Calculated properties

When CaGa8 (No. 139) is calculated with r2SCAN, the ΔHf is -0.06 eV per atom.

When SrNiZnGe2 (I-4m2) is calculated with r2SCAN, the Bader volume averaged over Sr sites is 17.9 Å3, the Bader volume averaged over Ni sites is 16.0 Å3, the Bader volume averaged over Zn sites is 15.0 Å3 and the Bader volume averaged over Ge sites is 22.0 Å3.

When SrPt12B6 (No. 166) is calculated with r2SCAN, the real dielectric function ε1(633 nm) is 1.1 and the imaginary part of the relative permittivity at 633 nm is 19.

When NdCu4Au (No. 216) is calculated with r2SCAN, the volume-normalized absorption cross section of a small nanosphere in water (400–700 nm) is 14 μm²/μm³ and the volume-normalized absorption cross section of a small nanosphere in water (700–1350 nm) is 9.5 μm²/μm³.

We ran r2SCAN on LaPaV2O8 (No. 82) and found that its size of the spin moment per protactinium atom with spin-orbit interaction included is 0.16 μ_B and its total spin magnetic moment with spin-orbit coupling is 1.98 μB per formula unit.

When Ba3YTe4 (No. 65) is calculated with r2SCAN+rVV10, the Im ε_inter at ħω = 3 eV is 3.9 and the Im ε_inter at ħω = 5 eV is 7.3.

We ran r2SCAN on Pd4Ga (No. 43) and found that its optical reflectivity R at 450 nm is 58 %, its optical reflectivity R at 550 nm is 60 %, its optical reflectivity R at 633 nm is 62 % and its optical reflectivity R at 650 nm is 62 %.

We ran r2SCAN on LiBaMoN3 (No. 63) and found that its dNN(Mo–N) is 1.80 angstrom, its dNN(Li–N) is 2.17 angstrom and its dNN(Ba–N) is 2.83 angstrom.

When Hf2Ni6Ge (P-3m1) is calculated with r2SCAN, the unscreened free-carrier plasma energy ħω_p is 3.24 eV, the minimum unscreened plasma energy over polarizations is 2.85 eV, the first (lowest) plasmon energy is 15.19 eV, the plasmonic figure of merit −ε′/ε″ at 633 nm is 0.16, the solar absorptance of an opaque sample is 38 % and the fraction of daylight transmitted by a 10-nm-thick film is 19 %.

We ran HSE06 on RbAgPuCl5 (No. 15) and found that its computed lowest direct bandgap is 3.50 eV.

We ran r2SCAN on rock-salt americium nitride and found that its size of the spin moment per americium atom with spin-orbit interaction included is 5.38 μ_B, its size of the spin moment per nitrogen atom with spin-orbit interaction included is 0.32 μ_B and its total spin magnetic moment with spin-orbit coupling is 5.83 μB per formula unit.

When Na4PdU3N8 (No. 12) is calculated with r2SCAN, the electron effective mass is 5.50 m_0.

We ran r2SCAN on Ba8Ag2Al (No. 8) and found that its magnetic polarization J is 0.011 T and its spin polarisation at the Fermi level is 19 %.

When Ba3YRh2O9 (No. 164) is calculated with r2SCAN, the average spin moment ms per Rh site including the moments it induces is 1.49 μ_B.

When LiMn3F7 (No. 63) is calculated with r2SCAN+U shifted to the HSE06 gap, the real part of the refractive index for E ∥ a at 589 nm is 1.51, the RI at 589 nm (along b) is 1.52 and the RI at 589 nm (along c) is 1.52.

When Cu2TiSn (P63/mmc) is calculated with r2SCAN, the volume per atom is 15.6 Å3/atom.

We ran r2SCAN with spin–orbit coupling on Cu2SiSeS2 (Imm2) and found that its spin splitting ΔEVB is 2 meV, its valence-band spin-splitting constant is 0.11 eV Å and its conduction-band spin splitting Δc is 0.00 meV.

When SrLaMg10 (No. 47) is calculated with r2SCAN, the resistivity × MFP, worst axis is 32.6 ×10⁻¹⁶ Ω m².

When Y4PdTe2Se (No. 10) is calculated with r2SCAN+rVV10, the average Y Bader charge is 1.70 e, the average Pd Bader charge is -2.26 e, the average Te Bader charge is -1.46 e and the average Se Bader charge is -1.61 e.

We ran r2SCAN on Ca3BCNCl2 (No. 62) and found that its electric field gradient Vzz at N is -1.25 ×10²¹ V/m², its asymmetry parameter of the electric field gradient at N is 0.19, its magnitude of CQ(N) is 0.616 MHz and its highest NQR transition frequency for N is 0.491 MHz.

When Ru3Rh13 (No. 38) is calculated with r2SCAN, the ΔHf is 0.01 eV per atom.

We ran r2SCAN+rVV10 on Ca3BiTe4 (I4/mmm) and found that its ΔHf is -1.42 eV per atom.

When SrMgPtAg (No. 160) is calculated with r2SCAN, the dNN(Mg–Pt) is 2.67 angstrom, the dNN(Mg–Ag) is 2.77 angstrom and the dNN(Sr–Pt) is 3.18 angstrom.

We ran r2SCAN on Y2Pd3In5 (No. 36) and found that its yttrium 4d occupation number per atom is 2.0, its EF-referenced center of mass of the occupied Y 4d partial DOS is -2.28 eV, its palladium 4d occupation number per atom is 9.3, its EF-referenced center of mass of the occupied Pd 4d partial DOS is -3.33 eV, its indium 5s occupation number per atom is 1.1 and its EF-referenced center of mass of the occupied In 5s partial DOS is -5.83 eV.

We ran r2SCAN on AgAs2O6 (No. 12) and found that its electric field gradient Vzz at Ag is 16.7 ×10²¹ V/m², its asymmetry parameter of the electric field gradient at Ag is 0.01, its electric field gradient Vzz at As is -2.87 ×10²¹ V/m², its asymmetry parameter of the electric field gradient at As is 0.56, its magnitude of CQ(As) is 21.6 MHz and its highest NQR transition frequency for As is 11.4 MHz.

When barium pernitride (No. 15) is calculated with r2SCAN, the magnitude of CQ(N) is 0.866 MHz and the highest NQR transition frequency for N is 0.864 MHz.

When Rb2TlZrOF5 (No. 107) is calculated with r2SCAN, the ΔHf is -3.10 eV per atom.

We ran r2SCAN on ScZnIn (No. 186) and found that its average Sc Bader charge is 1.47 e, its average Zn Bader charge is -0.64 e and its average In Bader charge is -0.83 e.

When RhPtZn6 (No. 69) is calculated with r2SCAN, the Im ε_inter at ħω = 3 eV is 11 and the Im ε_inter at ħω = 5 eV is 8.5.

We ran r2SCAN+rVV10 on Ba3InCmS6 (No. 167) and found that its ΔHf is -2.11 eV per atom.

When La3Ga5O12 (Ia-3d) is calculated with r2SCAN, the elastic shear modulus is 76.1 GPa, the Young's modulus (Y) is 197 GPa, the Poisson's ratio (μ) is 0.30, the calculated density is 6.26 g/cm3, the bulk modulus B is 161 GPa and the universal anisotropy is 0.00.

When La2Ir4AsP3 (No. 115) is calculated with r2SCAN, the volume-normalized absorption cross section of a small nanosphere in water (400–700 nm) is 13 μm²/μm³ and the volume-normalized absorption cross section of a small nanosphere in water (700–1350 nm) is 6.1 μm²/μm³.